{"formula": "O-substituted cubic BN (F-43m) ([O] = 1.3×10²¹ cm⁻³, 1.56% of N sites)", "case": "periodic array of neutral dopants, at the undoped r2SCAN lattice, no spin-orbit coupling", "xc": "LAK on r²SCAN geometries", "remark": "the same calculation in HSE06 missed its lab check", "optical effective mass m*_opt from rigidly filling the undoped host's conduction band with as many electrons [m_e]": 0.426, "ħω_p (unscreened, undoped host in the RBA, equal electron density) [eV]": 2.07}